| compound | space group | expt. | functional | result |
|---|---|---|---|---|
| Mg(NO3)2 | Pa-3 | density = 2.3 g/cm³ (cubic, approximate) | r2SCAN meta-GGA | density 2.29 g/cm³; energy above competing phases -160 meV/atom; cohesive energy 4.09 eV/atom |
| LiSmW2O8 | P-1 | - | r2SCAN meta-GGA | density 7.11 g/cm³; energy above competing phases -6 meV/atom |
| CuNiCr2O8 | P-1 | - | r2SCAN+U+rVV10 | density 4.26 g/cm³; energy above competing phases -4 meV/atom |
| Ba2NiOsO6 | P-3m1 | - | r2SCAN meta-GGA | density 7.72 g/cm³; energy above competing phases -20 meV/atom; cohesive energy 5.46 eV/atom; states at Fermi level 0.55 per eV per atom |